First-principles data

r2SCAN run on F at the Σ11 (113)[1-10] symmetric tilt grain boundary in fcc Ir, substituting for Ir, 2.72 solute atoms per nm² finished: shortest F-Ir distance = 2.05 Å, Bader charge of the F solute = -0.65 e, expansion normal to the boundary, relative to the clean one = -0.03 Å